Calculated properties

Crystal  Space group  System  Theory  Remark  Result
pristine MgO(100)  -  one impact of a neutral 5 eV H atom, incident along the normal, aimed at a point 0.1 Å from the highest Mg atom, on a line that passes 0.10 Å from Mg at the top and 0.09 Å from O 2.1 Å below the top, slab at 0 K, depths below the host's highest atom, negative above it  r2SCAN molecular dynamics  one trajectory, not a mean  projectile nearest-neighbour distance after 12.7 fs 2.03 Å; projectile nearest-neighbour distance after 14.8 fs 2.70 Å; projectile nearest-neighbour distance after 17 fs 3.30 Å
MgZnO2 (Pmc21) with Cl on 6.25% of the O sites (2.6×10²¹ cm⁻³)  -  ordered alloy, periodic array of neutral dopants, site beside 2 Mg and 2 Zn, at the undoped r2SCAN lattice, site symmetry m, no spin-orbit coupling  LAK on r2SCAN geometries  not checked against measurements; another form is close in energy, and other methods may prefer it  height of the Fermi level above the conduction band bottom for rigid-band doping of the pure crystal to the same free-electron density 1.553 eV; g(E<sub>F</sub>) of the undoped host in the rigid-band model at equal electron concentration 3.4e+21 per eV per cm³
freestanding 2H-WS<sub>2</sub> (monolayer, 4% biaxial tensile strain) with one adsorbed Cl atom  -  -  hybrid DFT (HSE06)  a charge is only barely stable  q at E<sub>F</sub> = E<sub>VBM</sub> + E<sub>g</sub>/2 0.00 e; upper end of the range of stable charges 1 e; most negative thermodynamically stable charge -1 e
cubic Nb  No. 229  migration of the Cr interstitial  DFT (r2SCAN)  -  Bader charge of Cr in the lowest-energy configuration -0.71 e; magnetic moment of Cr in the lowest-energy state 0 Bohr magnetons; relaxation volume in the lowest-energy state 18.5 Å³; shortest Cr-Nb distance in the lowest-energy state 2.21 Å
diamond cubic Si  Fd-3m  Au on Si's site next to Bi on Si's site, charge +1, spin 3/2, about C3v symmetry  DD-PBE0 on HSE06 geometries  the ground state is unsure  sum of Au atomic spin populations 0.42 electrons; sum of Bi atomic spin populations 0.19 electrons; sum of Si atomic spin populations 2.38 electrons
initially bare tetragonal SrTiO3(001), SrO-ended, after adsorbing 0.8 HBr per nm²  -  reaction HBr(g) → HBr(surface, split or whole), 1.21 nm² cell  HSE06//r2SCAN+rVV10  not checked against measurements  average reaction energy from zero to this coverage -2.74 eV
amorphous phase of In-Ga-Zn-O with 1:2:1 cation stoichiometry  -  O atom (bonded to 1 In, 2 Ga and 1 Zn; 3.31 Å from the defect) at an O vacancy (charge +2; the missing O was bonded to 1 In, 2 Ga and 1 Zn; nearest metals In at 2.2 Å, Ga at 2.3 Å, Ga at 2.3 Å, Zn at 2.4 Å and Ga at 3.2 Å)  DFT (r2SCAN)  not checked against measurements; a learned potential made the glass; includes a lasting rearrangement of the glass; without the cell's charged background, about 0.2 eV higher per unit of positive charge; with the core hole its sign may differ  initial-state oxygen 1s core-electron binding energy minus its mean value in the film without defects 0.57 eV; O 1s binding energy shift in the initial-state approximation, relative to the same atom without the defect 0.66 eV
clean Mo(100) + 10.1 F/nm²  -  recoil ejection of Mo from the surface, Mo launched straight out along the surface normal, E<sub>recoil</sub> = 9.609 eV, 9×Mo-Mo + 2×Mo-F bonds, 1.43 Å under the highest atom, A = 0.79 nm², T = 0 K, one run  r2SCAN molecular dynamics  -  force on Mo at 13.73 fs (positive back toward the surface) 5.99 eV/Å; force on Mo at 26.35 fs (positive back toward the surface) 3.02 eV/Å; force on Mo at 43.23 fs (positive back toward the surface) 0.52 eV/Å; force on Mo at 61.49 fs (positive back toward the surface) 0.81 eV/Å; force on Mo at 77.41 fs (positive back toward the surface) 1.46 eV/Å; force on Mo at 97.03 fs (positive back toward the surface) 1.63 eV/Å
bimolecular oxidative-addition reaction between MoI<sub>4</sub>(g) and N<sub>2</sub>H<sub>4</sub>(g) producing Mo(NH<sub>2</sub>)<sub>2</sub>I<sub>4</sub>(g)  -  -  ωB97M-V on a saddle from the learned potential OrbMol-v2  not checked against measurements; DFT didn't confirm this saddle  zero-point-exclusive TS energy relative to the reactants at infinite separation (S = 0 path, elementary step 2 of 2) 89.8 kJ mol⁻¹
the reaction SiCl2CH2CHCH2* → CH2CHCH2* + SiCl2* on Co/Si-terminated CoSi2(110)  -  -  r2SCAN+rVV10//rev-vdW-DF2  not checked against measurements  reaction energy E<sub>rxn</sub>, non-interacting separate adsorbates 0.52 eV
one adsorbed Cu atom on an Ag(110) substrate  -  -  transition-state theory on PBEsol with r2SCAN+rVV10's prefactor  the same calculation in r2SCAN+rVV10 missed its lab check on barriers  hopping rate per path in the second easiest direction at 25 °C 1.3e-09 s⁻¹; hopping rate per path in the second easiest direction at 100 °C 2.6e-05 s⁻¹; hopping rate per path in the second easiest direction at 250 °C 2.0 s⁻¹; hopping rate per path in the second easiest direction at 400 °C 1000 s⁻¹
orthorhombic (Pca2_1) Hf<sub>0.5</sub>Zr<sub>0.5</sub>O<sub>2</sub>(001) ferroelectric capacitor with Ti-terminated TiN(111) electrodes at zero bias  -  8 cation layers thick, ordered alloy, rock-salt TiN strained to match the film, abrupt interfaces, single domain, polarization referenced to cubic fluorite, 1/2 extra F per outermost cation at the top interface, polarization pointing toward that interface  RPBE on r2SCAN+rVV10 geometries  not checked against measurements; sensitive to spin  out-of-plane electric field E<sub>film</sub> (negative if opposed to the polarization P) -0.6 MV/cm